{"formula": "zinc silicon nitride (ZnSiN₂)", "sg": "I4̄2d", "case": "at 15 GPa", "xc": "DFT-HSE06", "theoretical E_gap [eV]": 4.63}
{"formula": "GaIn₂AsSb₂", "sg": "P4̄m2", "case": "at 2 GPa", "xc": "PET-MAD-S 1.6 (machine-learned potential)", "lowest zone-center optical phonon frequency (negative if imaginary) [cm⁻¹]": 33.37}
{"formula": "Co₃Cr₂VTa₆", "sg": "Immm", "xc": "DFT-r2SCAN", "remark": "doubtful", "mass per unit volume [g/cm³]": 13.41, "nearest-neighbor distance averaged over all atoms [Å]": 2.656, "cell parameter a [Å]": 4.356, "unit-cell parameter b [Å]": 6.157, "cell length c [Å]": 13.09, "Cr–neighbour distance averaged over the 8 closest atoms [Å]": 2.661}
{"formula": "RuNi₂Co", "sg": "I4/mmm", "xc": "DFT-HSE06", "near-Fermi-level density of states (DOS, window half-width ≈ 0.4 eV) [states/eV per atom]": 0.893, "enthalpy of mixing ΔH_mix from the P4/mmm end members CoNi₃ and CoRu₃ [meV atom⁻¹]": 430.7}
{"formula": "ZrCaGeO₅", "sg": "C2/c", "xc": "DFT-r2SCAN", "largest normal-mode wavenumber at the simulation cell's Brillouin-zone center [cm⁻¹]": 856.6}
{"formula": "AlGa₂P₂As", "sg": "Imm2", "xc": "SevenNet-0 (machine-learned potential)", "E_form [eV/atom]": -0.47}
{"formula": "FeAl", "sg": "Imma", "case": "+1% biaxial strain in the (001) plane", "xc": "DFT-PBEsol", "lowest zone-center optical phonon frequency (negative if imaginary) [cm⁻¹]": 169.2}
{"formula": "GaAgRbF₅", "sg": "Pmmm", "xc": "PBEsol+D3", "theoretical E_gap [eV]": 2.81}
{"formula": "β-InSe", "sg": "P63/mmc", "xc": "PET-OMat-S+D3(BJ) (machine-learned potential)", "lowest zone-center optical phonon frequency (negative if imaginary) [cm⁻¹]": 17.51}
{"formula": "LuSc₂LaO₆", "sg": "P3m1", "case": "on the lattice of LaY2LuO6", "xc": "DFT-PBEsol", "lowest zone-center optical phonon frequency (negative if imaginary) [cm⁻¹]": 49.76, "mean clamped-ion dielectric constant": 4.938, "n_avg (long-wavelength limit, mean over directions)": 2.222, "ne − no": -0.032}
{"formula": "Mg6CdO7", "sg": "Immm", "xc": "vdW-DF-C09", "remark": "doubtful: it includes the strain energy of another functional's geometry", "E_form [eV/atom]": -2.80}
{"formula": "cadmium(II) selenide (CdSe)", "sg": "P3₁21", "expt.": "CdSe (cadmoselite, wurtzite type, P63mc): density = 5.66 g/cm³ (X-ray density)", "xc": "DFT-r2SCAN", "cell parameter a [Å]": 4.227, "cell length c [Å]": 9.912, "mass per unit volume [g/cm³]": 6.217, "nearest-neighbor distance averaged over all atoms [Å]": 2.666}
{"formula": "ordered ZrTiSi₀.₅Ge₀.₅", "sg": "Imma", "xc": "HISS", "V/N [Å³ per atom]": 17.7}
{"formula": "Ru₂Nb₂TaN₅", "sg": "P3m1", "xc": "BEEF-vdW", "V/N [Å³ per atom]": 10.9}
{"formula": "wurtzite gallium monoarsenide", "sg": "P6₃mc", "case": "-1.5% biaxial strain in the (11-20) plane, other dimensions held", "xc": "MS1", "strain energy per atom [meV atom⁻¹]": 4.187, "average in-plane stress (tensile positive) [GPa]": -2.090}
{"formula": "K2NaBi", "sg": "P63/mmc", "case": "-1% biaxial strain in the (0001) plane", "xc": "r2SCAN+D3(BJ)-ATM", "V/N [Å³ per atom]": 37.9}
{"formula": "Pt₂Ir", "sg": "C2/m", "xc": "AM05", "near-Fermi-level density of states (DOS, window half-width ≈ 0.4 eV) [states/eV per atom]": 1.452}
{"formula": "ZrRb₂ClI₃Br₂", "sg": "Cm", "xc": "r2SCAN+D3(BJ)", "mean clamped-ion dielectric constant": 3.455, "n_avg (long-wavelength limit, mean over directions)": 1.859}
{"formula": "NiRhScY", "sg": "F4̄3m", "xc": "DFT-PBEsol", "bulk modulus B [GPa]": 118}
{"formula": "ZnPt₄Co", "sg": "P4/mmm", "xc": "AM05", "near-Fermi-level density of states (DOS, window half-width ≈ 0.4 eV) [states/eV per atom]": 0.824, "spin polarization near EF [%]": -30.74, "highest spin magnetic moment among all atomic sites [μ_B]": 1.997}
{"formula": "ordered CdS₀.₂Te₀.₈", "sg": "R3m", "case": "-0.8% uniaxial strain along [1-100]", "xc": "DFT-r2SCAN", "strain energy per atom [meV atom⁻¹]": 0.267, "uniaxial normal stress (compression negative) [GPa]": -0.321}
{"formula": "TiCu₄Te₄", "sg": "I4̄2m", "case": "at 2 GPa", "xc": "DFT-PBEsol", "lowest zone-center optical phonon frequency (negative if imaginary) [cm⁻¹]": 59.90}
{"formula": "Sc6BiAs2Se3", "sg": "C2/m", "xc": "DFT-r2SCAN", "E_form [eV/atom]": -1.60}
{"formula": "IrRh", "sg": "R-3m", "xc": "SCAN", "near-Fermi-level density of states (DOS, window half-width ≈ 0.2 eV) [states/eV per atom]": 1.014, "mean Fermi speed [10⁵ m/s]": 6.629}
{"formula": "carbon bisulfide (CS₂)", "sg": "R3̄c", "case": "at 8 GPa", "xc": "DFT (LDA)", "V/N [Å³ per atom]": 16.3}
{"formula": "AuPtScMg", "sg": "F4̄3m", "xc": "DFT-PBEsol", "V/N [Å³ per atom]": 17.2}
{"formula": "SrSb2SnO6", "sg": "R3", "case": "+1.5% uniaxial strain along [0001]", "xc": "DFT-r2SCAN", "remark": "doubtful", "strain energy per atom [meV atom⁻¹]": 0.712, "uniaxial normal stress (compression negative) [GPa]": 0.851}
{"formula": "MgMoRh2", "sg": "P4/mmm", "xc": "HSE12s", "near-Fermi-level density of states (DOS, window half-width ≈ 0.2 eV) [states/eV per atom]": 0.489}
{"formula": "HgCd₆S₆Se", "sg": "R3m", "xc": "DFT-HSE06", "V/N [Å³ per atom]": 26.0}
{"formula": "CaNaP", "sg": "P6̄2m", "xc": "DFT (LDA)", "remark": "without LO-TO splitting", "ω_max(Γ) [cm⁻¹]": 301}
{"formula": "AlTi₂C", "sg": "R3m", "xc": "DFT-r2SCAN", "lowest zone-center optical phonon frequency (negative if imaginary) [cm⁻¹]": 169.7}
{"formula": "CdRbKFCl₃", "sg": "Imm2", "xc": "DFT (LDA)", "V/N [Å³ per atom]": 24.5}